First-principles data

Q: What does PBEsol give for monoclinic Hg$_2$Zn$_3$S$_4$Te [Cm, monoclinic]?
A: The volume is 23.4 Å³ per atom.